Calculated properties

According to r2SCAN, polar orthorhombic (Pca21) HfO2 with Sn on 18.8% of the cation sites (stress-free, one quasi-random Hf26Sn6O64 cell, single domain, axis 1 the long one and 3 along the polarization as counted from fluorite) (remark: not checked against measurements) has a stiffness coefficient C11 of 186 GPa, a stiffness coefficient C22 of 378 GPa, a stiffness coefficient C33 of 358 GPa, a stiffness coefficient C23 of 106 GPa, a stiffness coefficient C13 of 15 GPa and a stiffness coefficient C12 of 74 GPa. At the r2SCAN+rVV10 level, wurtzite ZnO with Be on 50% of the cation sites (stress-free, one quasi-random Zn24Be24O48 cell, single domain) (remark: not checked against measurements) shows a stiffness coefficient C11 of 277 GPa, a stiffness coefficient C12 of 134 GPa, a stiffness coefficient C13 of 119 GPa, a stiffness coefficient C33 of 281 GPa and a stiffness coefficient C44 of 69 GPa. At the PBEsol level, HfO2:(Al,Nb) in the polar Pca2₁ phase, on 6.25% and 6.25% of cation sites respectively (stress-free, one quasi-random Hf28Al2Nb2O64 cell, single domain, axis 1 the long one and 3 along the polarization as counted from fluorite) (remark: not checked against measurements) shows a stiffness coefficient C11 of 335 GPa, a stiffness coefficient C22 of 384 GPa, a stiffness coefficient C33 of 384 GPa, a stiffness coefficient C23 of 128 GPa, a stiffness coefficient C13 of 98 GPa and a stiffness coefficient C12 of 128 GPa. At the PBEsol level, vacancy-compensated Sr-doped Pca2₁ ZrO2, Sr on 3.12% of cation sites and vacancies on 1.56% of O sites ((001) film at +2% biaxial strain, one quasi-random Zr31SrO63 cell, single domain, axis 1 the long one and 3 along the polarization as counted from fluorite) (remark: not checked against measurements) shows a stiffness coefficient C11 of 240 GPa, a stiffness coefficient C22 of 328 GPa, a stiffness coefficient C33 of 319 GPa, a stiffness coefficient C23 of 102 GPa, a stiffness coefficient C13 of 74 GPa and a stiffness coefficient C12 of 74 GPa.